First-principles data

OH-terminated α-cristobalite SiO2(101) with 4.9 single Si-OH groups per nm², loss peak (mostly the O-H stretch of weakly hydrogen-bonded OH bonded to Si) in the infrared difference spectrum (after less before, reacting groups only, field normal to the surface, 20 cm-1 line width) of the step O-H* + Ru(EtCp)(dmpd) → O-Ru(EtCp)* + Hdmpd (dmpd = 2,4-dimethylpentadienyl), 1.6 nm² cell by r2SCAN+rVV10 (remark: not checked against measurements; the product may have lower forms) → infrared intensity lost (per cell, as that of one line of the same height) 18 km/mol
otherwise uncovered (001) face of silicon in its 2×1 reconstruction, loss peak (mostly the Ge-H stretch of GeH bonded to three Si) in the infrared difference spectrum (after less before, reacting groups only, field normal to the surface, 20 cm-1 line width) of the step Cl* + H* → HCl(g) (at the two atoms of one dimer (Si-Cl and Ge-H)), 2.4 nm² cell by r2SCAN+rVV10 (remark: not checked against measurements; this method's intensities are noisy on Si and Ge, and weak ones by twofold or more; the product may have lower forms) → infrared intensity lost (per cell, as that of one line of the same height) 18 km/mol